Calculated properties

1. Co substitution for Ni at the (011) TB in MnP-type NiSi, solute on the Ni site 2.7 Å away from the interface plane, boundary area of 0.66 nm² per solute atom: r2SCAN (remark: not checked against measurements) solute segregation energy, referenced to a substitutional site in bulk NiSi (negative values favour segregation) 0.01 eV